We ran r²SCAN with a full core hole on an O atom (neighbours Zn at 1.96 Å (which has 4 O), Zn at 1.98 Å (4 O), Zn at 2.01 Å (5 O), In at 2.13 Å (5 O)) in amorphous In-Ga-Zn oxide (In:Ga:Zn = 5:1:6) (defect-free, quenched sample 6, 1 eV broadening, energy scale calibrated to ZnO's measured peak) (remark: such values missed their lab check; a learned potential made the glass) and found that its O K-edge absorption threshold (taken at a cross-section of 0.25 Mb) is 532.12 eV, its O K-edge absorption centroid position in the 528–548 eV window is 538.48 eV, its 1st peak energy in O K-XANES (of 3 peaks) is 534.7 eV, its E_peak (O K-edge XAS, 2nd of 3 peaks) is 537.3 eV and its O K-edge XAS peak energy E_peak (3rd of 3) is 544.5 eV.
When a hydroxyl's O at interstitial H (charge +1) in In-Zn-O in the amorphous phase (In:Zn at. ratio 2:1) is calculated with r²SCAN with a full core hole (remark: such values missed their lab check; a learned potential made the glass; some sites aren't minima in HSE06; some sites include a lasting rearrangement of the glass), the arithmetic mean of the oxygen K-edge onsets of 32 sites (defined at 0.25 Mb, 1 eV spectral broadening, energy axis calibrated with the measured ZnO peak) is 533.25 eV, the O K-edge XANES onset energy (minimum across 32 sites, 0.25 Mb cross-section criterion, 1 eV broadening, energy scale aligned with the measured ZnO peak) is 532.39 eV, the O K-edge onset (σ = 0.25 Mb, 1 eV broadening, calibrated to expt. ZnO peak, max. of 32 sites) is 533.92 eV, the standard deviation (1σ) of the O K-edge absorption onset over 32 sites is 0.38 eV, the site-averaged O K-edge XANES onset energy (5 sites with 2 In nearest neighbors, 0.25 Mb cross-section criterion, 1 eV broadening, energy scale aligned with the measured ZnO peak) is 532.88 eV and the O K-edge absorption onset averaged over the 10 sites bonded to 2 In and 1 Zn (0.25 Mb threshold, 1 eV broadening, calibrated to the measured ZnO peak) is 533.37 eV.
When an O atom (neighbours Ga at 1.85 Å (which has 4 O), Ga at 1.91 Å (5 O), In at 2.27 Å (6 O)) in amorphous In-Ga-Zn oxide (In:Ga:Zn = 2:2:1) (defect-free, quenched sample 5, 1 eV broadening, energy scale calibrated to ZnO's measured peak) is calculated with r²SCAN with a full core hole (remark: such values missed their lab check; a learned potential made the glass), the O K-edge absorption threshold (taken at a cross-section of 0.25 Mb) is 532.53 eV, the O K-edge absorption centroid position in the 528–548 eV window is 538.42 eV, the 1st peak energy in O K-XANES (of 4 peaks) is 534.4 eV, the E_peak (O K-edge XAS, 2nd of 4 peaks) is 536.4 eV, the O K-edge XAS peak energy E_peak (3rd of 4) is 540.5 eV and the energy of the 4th of 4 peaks in the oxygen K-edge X-ray absorption spectrum is 543.6 eV.
When an O atom (neighbours In at 2.10 Å (which has 5 O), In at 2.12 Å (5 O), In at 2.16 Å (6 O)) in amorphous phase of In-Ga-Zn-O with 3:1:1 cation stoichiometry (sample 8, generated by quenching, no defect introduced, smeared by 1 eV, energy axis anchored to the peak position measured for ZnO) is calculated with r²SCAN with a full core hole (remark: such values missed their lab check; a learned potential made the glass), the O K-edge absorption threshold (taken at a cross-section of 0.25 Mb) is 530.76 eV, the O K-edge absorption centroid position in the 528–548 eV window is 538.31 eV, the 1st peak energy in O K-XANES (of 5 peaks) is 532.7 eV, the E_peak (O K-edge XAS, 2nd of 5 peaks) is 536.4 eV, the O K-edge XAS peak energy E_peak (3rd of 5) is 538.4 eV and the energy of the 4th of 5 peaks in the oxygen K-edge X-ray absorption spectrum is 539.8 eV.
When the mean spectrum of 8 random O atoms in amorphous phase of In-Ga-Zn-O with 3:2:1 cation stoichiometry (sample 7, generated by quenching, no defect introduced, smeared by 1 eV, energy axis anchored to the peak position measured for ZnO) is calculated with LAK with a full core hole on r²SCAN geometries (remark: such values missed their lab check; a learned potential made the glass), the O K-edge absorption threshold (taken at a cross-section of 0.25 Mb) is 531.78 eV, the O K-edge absorption centroid position in the 528–548 eV window is 538.52 eV, the 1st peak energy in O K-XANES (of 2 peaks) is 533.6 eV and the E_peak (O K-edge XAS, 2nd of 2 peaks) is 538.0 eV.
We ran r²SCAN with a full core hole on an O atom (of a hydroxyl; neighbours Zn at 2.05 Å (which has 4 O), Zn at 2.12 Å (4 O), In at 2.25 Å (6 O); H at 0.971 Å; 0.97 Å from the defect) at interstitial H (charge +1; as a hydroxyl; nearest metals Zn at 2.4 Å, Zn at 2.5 Å, In at 2.7 Å, In at 2.7 Å and Zn at 3.0 Å) in In-Zn-O in the amorphous phase (In:Zn at. ratio 1:2) (broadened by 1 eV, energy scale aligned to the experimental peak of ZnO) (remark: such values missed their lab check; a learned potential made the glass) and found that its O K-edge absorption threshold (taken at a cross-section of 0.25 Mb) is 533.69 eV, its O K-edge absorption centroid position in the 528–548 eV window is 539.17 eV, its 1st peak energy in O K-XANES (of 3 peaks) is 536.3 eV, its E_peak (O K-edge XAS, 2nd of 3 peaks) is 539.7 eV and its O K-edge XAS peak energy E_peak (3rd of 3) is 543.6 eV.
When an O atom (neighbours Ga at 1.81 Å (which has 4 O), Zn at 1.92 Å (4 O), Zn at 1.94 Å (4 O)) in Ga-Zn-O in the amorphous phase (Ga:Zn at. ratio 1:2) (sample 1, generated by quenching, no defect introduced, smeared by 1 eV, energy axis anchored to the peak position measured for ZnO) is calculated with LAK with a full core hole on r²SCAN geometries (remark: such values missed their lab check; a learned potential made the glass), the O K-edge absorption threshold (taken at a cross-section of 0.25 Mb) is 532.18 eV, the O K-edge absorption centroid position in the 528–548 eV window is 538.86 eV, the 1st peak energy in O K-XANES (of 4 peaks) is 534.0 eV, the E_peak (O K-edge XAS, 2nd of 4 peaks) is 535.2 eV, the O K-edge XAS peak energy E_peak (3rd of 4) is 537.1 eV and the energy of the 4th of 4 peaks in the oxygen K-edge X-ray absorption spectrum is 542.2 eV.
When an O atom (neighbours Ga at 1.81 Å (which has 4 O), Ga at 1.84 Å (4 O), Ga at 2.04 Å (3 O); 2.94 Å from the defect) at an O vacancy (charge 0; the missing O was bonded to 4 Ga; nearest metals Ga at 1.5 Å, Ga at 2.0 Å, Ga at 2.3 Å, Ga at 2.4 Å and Ga at 3.3 Å) in amorphous In-Ga oxide (In:Ga = 1:5) (1 eV broadening, energy scale calibrated to ZnO's measured peak) is calculated with r²SCAN with half a core hole (remark: such values missed their lab check; a learned potential made the glass), the O K-edge absorption threshold (taken at a cross-section of 0.25 Mb) is 532.38 eV, the O K-edge absorption centroid position in the 528–548 eV window is 539.01 eV, the 1st peak energy in O K-XANES (of 3 peaks) is 535.8 eV, the E_peak (O K-edge XAS, 2nd of 3 peaks) is 538.6 eV and the O K-edge XAS peak energy E_peak (3rd of 3) is 546.0 eV.
When an O atom (neighbours Zn at 1.92 Å (which has 4 O), Zn at 1.94 Å (4 O), Zn at 1.99 Å (4 O), Zn at 2.03 Å (4 O)) in Ga-Zn-O in the amorphous phase (Ga:Zn at. ratio 1:5) (sample 6, generated by quenching, no defect introduced, smeared by 1 eV, energy axis anchored to the peak position measured for ZnO) is calculated with r²SCAN with half a core hole (remark: such values missed their lab check; a learned potential made the glass), the O K-edge absorption threshold (taken at a cross-section of 0.25 Mb) is 532.26 eV, the O K-edge absorption centroid position in the 528–548 eV window is 538.73 eV, the 1st peak energy in O K-XANES (of 3 peaks) is 535.1 eV, the E_peak (O K-edge XAS, 2nd of 3 peaks) is 538.1 eV and the O K-edge XAS peak energy E_peak (3rd of 3) is 542.1 eV.
We ran r²SCAN with half a core hole on an O atom (neighbours Ga at 1.77 Å (which has 4 O), Ga at 1.79 Å (4 O)) in amorphous Ga-Zn oxide (Ga:Zn = 5:1) (defect-free, quenched sample 2, 1 eV broadening, energy scale calibrated to ZnO's measured peak) (remark: such values missed their lab check; a learned potential made the glass) and found that its O K-edge absorption threshold (taken at a cross-section of 0.25 Mb) is 531.81 eV, its O K-edge absorption centroid position in the 528–548 eV window is 538.79 eV, its 1st peak energy in O K-XANES (of 3 peaks) is 536.2 eV, its E_peak (O K-edge XAS, 2nd of 3 peaks) is 538.4 eV and its O K-edge XAS peak energy E_peak (3rd of 3) is 542.0 eV.
When an O atom (neighbours Ga at 1.85 Å (which has 4 O), In at 2.06 Å (5 O), In at 2.14 Å (6 O)) in amorphous InGaZnO4 (cooled at 270 K/ps) (defect-free, quenched sample 5, 1 eV broadening, energy scale calibrated to ZnO's measured peak) is calculated with LAK with a full core hole on r²SCAN geometries (remark: such values missed their lab check; a learned potential made the glass), the O K-edge absorption threshold (taken at a cross-section of 0.25 Mb) is 531.89 eV, the O K-edge absorption centroid position in the 528–548 eV window is 538.59 eV, the 1st peak energy in O K-XANES (of 3 peaks) is 533.4 eV, the E_peak (O K-edge XAS, 2nd of 3 peaks) is 540.1 eV and the O K-edge XAS peak energy E_peak (3rd of 3) is 545.3 eV.
When an O atom (neighbours Ga at 1.83 Å (which has 4 O), Ga at 1.88 Å (4 O), Ga at 1.90 Å (4 O)) in Ga-Zn-O in the amorphous phase (Ga:Zn at. ratio 1:1) (sample 6, generated by quenching, no defect introduced, smeared by 1 eV, energy axis anchored to the peak position measured for ZnO) is calculated with LAK with a full core hole on r²SCAN geometries (remark: such values missed their lab check; a learned potential made the glass), the O K-edge absorption threshold (taken at a cross-section of 0.25 Mb) is 532.76 eV, the O K-edge absorption centroid position in the 528–548 eV window is 539.08 eV, the 1st peak energy in O K-XANES (of 2 peaks) is 534.6 eV and the E_peak (O K-edge XAS, 2nd of 2 peaks) is 539.0 eV.
When an O atom (neighbours Zn at 1.86 Å (which has 3 O), Ga at 1.90 Å (4 O), Ga at 1.90 Å (4 O); 3.92 Å from the defect) at an O vacancy (charge +2; the missing O was bonded to 2 Ga and 1 Zn; nearest metals Ga at 2.0 Å, Ga at 2.3 Å, Zn at 2.5 Å, Ga at 3.1 Å and Ga at 3.4 Å) in Ga-Zn-O in the amorphous phase (Ga:Zn at. ratio 2:1) (broadened by 1 eV, energy scale aligned to the experimental peak of ZnO) is calculated with r²SCAN with half a core hole (remark: such values missed their lab check; a learned potential made the glass; includes a lasting rearrangement of the glass), the O K-edge absorption threshold (taken at a cross-section of 0.25 Mb) is 532.46 eV, the O K-edge absorption centroid position in the 528–548 eV window is 538.84 eV and the O K-edge NEXAFS peak energy (sole peak) is 534.7 eV.
When an O atom (neighbours In at 2.08 Å (which has 5 O), In at 2.09 Å (5 O), In at 2.19 Å (5 O), In at 2.39 Å (6 O)) in amorphous phase of In-Ga-Zn-O with 10:1:1 cation stoichiometry (sample 5, generated by quenching, no defect introduced, smeared by 1 eV, energy axis anchored to the peak position measured for ZnO) is calculated with r²SCAN with a full core hole (remark: such values missed their lab check; a learned potential made the glass), the O K-edge absorption threshold (taken at a cross-section of 0.25 Mb) is 531.75 eV, the O K-edge absorption centroid position in the 528–548 eV window is 538.25 eV, the 1st peak energy in O K-XANES (of 2 peaks) is 533.3 eV and the E_peak (O K-edge XAS, 2nd of 2 peaks) is 537.7 eV.
We ran LAK with a full core hole on r²SCAN geometries on an O atom (neighbours Ga at 1.82 Å (which has 4 O), Ga at 1.87 Å (4 O), Zn at 2.01 Å (5 O)) in amorphous phase of In-Ga-Zn-O with 2:1:2 cation stoichiometry (sample 5, generated by quenching, no defect introduced, smeared by 1 eV, energy axis anchored to the peak position measured for ZnO) (remark: such values missed their lab check; a learned potential made the glass) and found that its O K-edge absorption threshold (taken at a cross-section of 0.25 Mb) is 532.63 eV, its O K-edge absorption centroid position in the 528–548 eV window is 538.66 eV, its 1st peak energy in O K-XANES (of 3 peaks) is 535.1 eV, its E_peak (O K-edge XAS, 2nd of 3 peaks) is 543.0 eV and its O K-edge XAS peak energy E_peak (3rd of 3) is 544.7 eV.
When an O atom (of a hydroxyl; neighbours Ga at 1.95 Å (which has 5 O), Zn at 1.97 Å (4 O); H at 0.990 Å; 0.99 Å from the defect) at interstitial H (charge +1; as a hydroxyl; nearest metals Zn at 2.2 Å, Zn at 2.6 Å, Ga at 2.7 Å, Ga at 2.8 Å and In at 2.9 Å) in amorphous In-Ga-Zn oxide (In:Ga:Zn = 1:2:1) (1 eV broadening, energy scale calibrated to ZnO's measured peak) is calculated with r²SCAN with half a core hole (remark: such values missed their lab check; a learned potential made the glass), the O K-edge absorption threshold (taken at a cross-section of 0.25 Mb) is 534.06 eV, the O K-edge absorption centroid position in the 528–548 eV window is 540.42 eV, the 1st peak energy in O K-XANES (of 3 peaks) is 536.4 eV, the E_peak (O K-edge XAS, 2nd of 3 peaks) is 539.9 eV and the O K-edge XAS peak energy E_peak (3rd of 3) is 541.5 eV.